4H-SiC(0001) surface whose top silicon atoms each carry one chemisorbed OH, surface O atom (bonded to H and Si, and to Zr of the adsorbate; donating an H bond to O; level with the adsorbate-free surface's top heavy atom; one of 2 alike) beside reacted Zr(NMe2)4 (turned into C8H26N4Zr (with H2 from the slab, on O)), areal coverage of 1.02 per square nanometer
functional: PBEsol ΔSCF on r²SCAN+rVV10 geometries
remark: its lab check passed, but had no case like this; an idealized termination; other products may be lower
binding energy Eb of the oxygen 1s level with respect to the vacuum level of the surface without adsorbates (calibrated to one measured line): 536.92 eV